Calculated properties

At the DFT (r2SCAN) level, the 119Sn Mössbauer spectrum of Zr5Pb3Sn (P63/mcm) shows a Sn isomer shift relative to CaSnO3 or SnO2 of 1.89 mm/s, a Mössbauer quadrupole splitting of tin of -1.47 mm/s, a V_zz(Sn) of 17.8 ×10²¹ V/m² and an asymmetry parameter η of the Sn EFG tensor of 0.00.

According to DFT (r2SCAN), YNiGa2 (#65) has a L* of 75, a CIELAB red-green coordinate a* of 2, a CIELAB b* of 11 and a CIELAB chroma of 11.

According to r2SCAN+rVV10 shifted to the HSE06 gap, KLiInAs2 (#12) has a calculated offset of the absorption onset above the band gap of 0.08 eV, a direct absorption onset at α = 10 μm⁻¹ of 1.62 eV, a direct absorption coefficient at 589 nm of 14 per μm and an ideal solar cell efficiency for a 0.5 μm thick absorber with direct absorption only of 18.5 %.

According to hybrid DFT (HSE06), Rb2PtSb2 (#63) has a calculated E_g (direct) of 1.23 eV, a calculated band gap including spin-orbit coupling of 1.12 eV and a calculated minimum vertical band gap in the presence of SOC of 1.15 eV.

At the r2SCAN+rVV10 level, Mn2TaTe3 (P21/m) shows an average Mn Bader charge of 0.58 e, an average Ta Bader charge of 1.01 e and an average Te Bader charge of -0.72 e.

At the DFT (r2SCAN) level, Sr2Ag4Zn3Ga (#115) shows a Ga 4p electron count per atom (filled states) of 3.0 and a barycentre of the filled part of the Ga 4p band referenced to the Fermi energy of -2.28 eV.

According to DFT (r2SCAN), Rb2Zr(IO3)6 (R-3) has a heat of formation of -0.95 eV atom⁻¹.

At the DFT (r2SCAN) level, CaLaAg (#189) shows a Ca 3d partial density of states at the Fermi level per eV per Ca atom of 0.51, a La 5d partial density of states at the Fermi level per eV per La atom of 1.75, a La 4f partial density of states at the Fermi level per eV per La atom of 0.15 and an Ag 4d partial density of states at the Fermi level per eV per Ag atom of 0.031.